La3 O12 Si2 Y2 (No. 12) by SevenNet-0 (machine-learned potential) (remark: doubtful: the cell and its end members may not have kept one structure) → energy of mixing ΔE_mix (reference states: Y₅Si₂O₁₂ and La₅Si₂O₁₂, both in space group C2/m) 2.912 meV/atom
La1 O12 Si2 Y4 (No. 12) by r²SCAN (remark: doubtful: the cell and its end members may not have kept one structure) → energy of mixing ΔE_mix (reference states: Y₅Si₂O₁₂ and La₅Si₂O₁₂, both in space group C2/m) -5.832 meV/atom